First-principles data

Task: estimate the DFT (PBEsol) result for MnFeCo₆ (P4/mmm) (at 6 GPa).
Answer: electronic density of states near the Fermi level (within about 0.2 eV) 1.465 states/eV per atom, DOS spin polarization near E_F 37.30 % and max. atomic spin moment m_s 2.248 μB

Task: estimate the DFT (PBE) result for CsBiO3 (Pm-3m) (remark: doubtful).
Answer: electronic density of states near the Fermi level (within about 0.2 eV) 0.577 states/eV per atom

Task: estimate the DFT (PBE) result for TiNbGe2Si2 (C2) (+0.75% shear strain between [100] and [010]).
Answer: electronic density of states near the Fermi level (within about 0.2 eV) 0.295 states/eV per atom, energy difference ΔE with respect to the unstrained lattice 0.266 meV atom⁻¹ and shear stress 0.752 GPa

Q: What does r²SCAN+rVV10 give for PdSn₄ (Ccce) (ε_biax = -2.25% in the (100) plane, all other strains zero) (remark: doubtful)?
A: The electronic density of states near the Fermi level (within about 0.2 eV) is 0.334 states/eV per atom.

Q: What does RPBE give for ScZnTlC₂ (P4̄m2) (at 20 GPa) (remark: doubtful)?
A: The electronic density of states near the Fermi level (within about 0.2 eV) is 0.075 states/eV per atom.

Task: estimate the r2SCAN meta-GGA result for Fe3Ni2 (C2/m).
Answer: electronic density of states near the Fermi level (within about 0.2 eV) 0.821 states/eV per atom, DOS spin polarization near E_F -66.51 % and max. atomic spin moment m_s 2.885 μB
In the lab, Fe0.6Ni0.4 (alloy, Fm-3m) shows an ordered moment of 2.44 μB (polycrystal, for Fe, 298 K, disordered, neutron scattering).

Task: estimate the DFT (PBE) result for HfZr₃C₂N₂ (Cm) ((100) in-plane biaxial strain of +0.75%).
Answer: electronic density of states near the Fermi level (within about 0.2 eV) 0.261 states/eV per atom, energy difference ΔE with respect to the unstrained lattice 2.138 meV atom⁻¹ and mean in-plane stress σ_∥ (positive = tensile) 3.713 GPa

Q: What does DFT-LDA give for YPb₃ (Pm3̄m) (remark: doubtful)?
A: The electronic density of states near the Fermi level (within about 0.2 eV) is 0.505 states/eV per atom.

Task: estimate the optB88-vdW result for Ta₄VC₅ (R3̄m) ((0001) in-plane biaxial strain of +1%).
Answer: electronic density of states near the Fermi level (within about 0.2 eV) 0.406 states/eV per atom

Task: estimate the AM05 result for CrTi₃HfN₅ (I4mm).
Answer: electronic density of states near the Fermi level (within about 0.2 eV) 0.370 states/eV per atom, DOS spin polarization near E_F -11.72 % and max. atomic spin moment m_s 2.335 μB

Task: estimate the vdW-DF result for TaNbAsP (Imm2) (remark: doubtful: the average over energy may be far from the value at the Fermi level itself, and can even change the other way).
Answer: electronic density of states near the Fermi level (within about 0.2 eV) 0.165 states/eV per atom

Task: estimate the DFT (PBE) result for PtCo2Si6 (Immm).
Answer: electronic density of states near the Fermi level (within about 0.2 eV) 0.296 states/eV per atom